DFT results

| formula | symmetry | method | Sommerfeld coefficient γ (r2SCAN, SOC-corrected where applicable) [mJ/(mol K²)] | r2SCAN superconducting critical temperature from the anisotropic Eliashberg equations with any spin–orbit coupling (SOC) correction applied [K] | electron-phonon coupling constant λ | isotropic Eliashberg T_c (r2SCAN, SOC-corrected where applicable) [K] | λ⟨ω²⟩ (r2SCAN, with any SOC correction) [meV²] | electron-phonon-coupling-weighted log-average phonon energy [meV] |
|---|---|---|---|---|---|---|---|---|
| SiW | P4/nmm | Eliashberg theory (on r2SCAN's linear response, with PBEsol's spin-orbit correction) | 0.88 | 0.0 | 0.15 | 0.0 | 117 | 22.8 |